First-principles data

C (space group Fd-3m), Pt on C's site, charge -2, spin 1, about C3v symmetry, nucleus: C with 4 C at 1.52 to 1.55 Å, 3.94 Å from the atom with the most spin, mean of 6 alike; DD-PBE0 on HSE06 geometries (remark: the ground state is unsure); isotropic ¹³C hyperfine coupling a: 22.7 MHz; axial ¹³C hyperfine coupling b (A∥ = a + 2b): 1.52 MHz; net spin on the atom (in its Voronoi cell): 0.028 electrons